non-crystalline HfO2 carrying 6.7 fluorine atoms per nm² of surface, C atom (bonded to 3 H and Al; C-Al 1.99 Å) of intact adsorbed AlMe3, surface concentration Γ = 0.84 nm⁻² / PBEsol ΔSCF on r2SCAN+rVV10 geometries (remark: not checked against measurements; one small patch, and a learned potential made the glass; the surface is metastable, as it has a lower form) / C 1s photoelectron binding-energy shift ΔE_b, taking C bonded to 3 H and Al in gaseous (CH3)3Al as zero -0.76 eV